We ran r2SCAN0 on a Hf dopant on a Ge site in Ge<sub>3</sub>N<sub>4</sub> in I-43d (1 in every 12 substituted) and found that its calculated maximum gap around the Fermi energy is 4.313 eV and its calculated HOMO-LUMO gap is 4.313 eV.
When a neutral Li-on-Au antisite in LiAuI<sub>4</sub> (lithium gold iodide) in P2<sub>1</sub>/c (periodic cell with 24 atoms) is calculated with HSE06@PBE, the calculated maximum gap around the Fermi energy is 2.018 eV and the calculated HOMO-LUMO gap is 1.101 eV.
When a neutral Cd vacancy (next to 4 S) in Cd4S3Se in Pmm2 (32-atom cell) is calculated with LDA (remark: doubtful: the moment doesn't fit the electron count, so bands are partly filled on this k-mesh), the calculated maximum gap around the Fermi energy is 0.774 eV and the calculated HOMO-LUMO gap is 0.000 eV.
We ran HSE06 on the neutral Cd self-interstitial in Cd<sub>3</sub>S<sub>2</sub>Se in P3m1 (periodic cell with 36 atoms) and found that its calculated maximum gap around the Fermi energy is 1.047 eV.